DFT results

Q: What does LAK on r²SCAN geometries give for an In atom (bonded to 5 O and 1 H; to 5 O without the defect; 2.36 Å from the defect) at interstitial H (charge -1; as H on metal; nearest metals Zn at 1.7 Å, In at 2.2 Å, In at 2.4 Å, Zn at 3.1 Å and In at 3.1 Å) in amorphous In-Zn oxide (In:Zn = 5:1) (remark: such values missed their lab check, which had only other elements; a learned potential made the glass; usually not the lowest form at this charge; includes a lasting rearrangement of the glass; the sign means little, as η is near 1)?
A: The C_Q(¹¹⁵In) is 225 MHz.